Calculated properties

| formula | case | theory | remark | EB(C 1s) (adsorbate-free surface E_vac = 0, calibrated to one experimental line) [eV] |
|---|---|---|---|---|
| β-Si₃N₄ (0001) surface without adsorbates | C atom (bonded to 3 H and N; C-N 1.45 Å; one of 3 alike) of intact adsorbed Zr(NEtMe)4, coverage 0.67 per nm² | r2SCAN ΔSCF on r2SCAN+rVV10 geometries | its lab check passed, but had no case like this; the surface is metastable, as it has a lower form; partly dissociated, with a bond stretched by over 18% | 291.20 |
| bare monoclinic HfO2(-111) | C atom (in C3H5O2; bonded to 2 O and C) of reacted EtCOOH (split into C3H5O2 (on Hf) and H (on O)), coverage 0.76 per nm² | r2SCAN ΔSCF on r2SCAN+rVV10 geometries | its lab check passed, but had no case like this; other products may be lower; less sure, as electrons probably drifted into a level that the hole pulls down | 293.83 |